Crystal, Symmetry, Case, Functional, Remark, Formation energy [eV]
WPd12Sn3, P4/mmm, "neutral W-on-Pd antisite (site 1 of 5), 32-atom cell, from the pure elements", N12, doubtful: it includes the strain energy of another functional's geometry, 0.66
ordered ZnSe0.125Te0.875, P3m1, "Va_{Te} (q = 0) (site 1 of 7), 48-atom cell, chemical potentials of the pure elements", r2SCAN, -, 3.58
La2Rh2Pd4B, P4/mmm, "neutral Pd vacancy (13-fold site), 36-atom cell, from the pure elements", r2SCAN, -, 1.36
PdGeTe, P2_13, "Ge_{Pd} (q = 0), 24-atom cell, chemical potentials of the pure elements", PET-MAD-S 1.6 (machine-learned potential), -, 1.53
YZrB4, P6/mmm, "neutral Zr-on-Y antisite, 24-atom cell, from the pure elements", HSE06, doubtful: it includes the strain energy of another functional's geometry, -1.17
Sc3Te4, Cmmm, "Va_{Te} (q = 0) (4-fold site), supercell of 28 atoms, under scandium-rich conditions", MACE-MPA-0 (machine-learned potential), -, 0.95
Ti2CoAl2, I4mm, "neutral Al vacancy (4-fold site), 25-atom cell, from the pure elements", r2SCAN+rVV10, -, 3.49
Rb4CuSi2O7, P-1, "neutral O vacancy (site 3 of 4), 28-atom cell, from the pure elements", PBEsol, -, 5.38
K2H6SnO6, R-3, "Va_{H} (q = 0), 60-atom cell, chemical potentials of the pure elements", PBEsol, doubtful: the cell isn't fully relaxed, 3.21
SiC, Amm2, "neutral Si-on-C antisite (next to 1 C), 48-atom cell, C-rich", AM05, doubtful: it includes the strain energy of another functional's geometry, 0.56
Mg3Zn4S7, Cm, "Va_{Mg} (q = 0) (site 1 of 3), 42-atom cell, chemical potentials of the pure elements", PBEsol, doubtful, 5.71
PdNb2S2Se4, C2/m, "neutral Se vacancy (next to 2 Nb and 1 Pd), 27-atom cell, from the pure elements", PBEsol, doubtful: it includes the strain energy of another functional's geometry, 2.47
CrTiVSe4, P1, "neutral vanadium antisite on the Ti site, 35-atom cell, chemical potentials of the pure elements", r2SCAN+rVV10, doubtful: it includes the strain energy of another functional's geometry, 0.71
Pd5AuAl6, P2/m, "Va_{Pd} (q = 0) (site 2 of 3), 24-atom cell, chemical potentials of the pure elements", r2SCAN, -, 1.78
ordered In0.875Al0.125P0.125As0.875, Pmm2, "Va_{In} (q = 0) (site 5 of 7), 32-atom cell, chemical potentials of the pure elements", MACE-MPA-0 (machine-learned potential), -, 3.18
NiSi2, Fm-3m, "Va_{Si} (q = 0), supercell of 24 atoms, under silicon-rich conditions", PET-OMAD-S (machine-learned potential), -, 0.70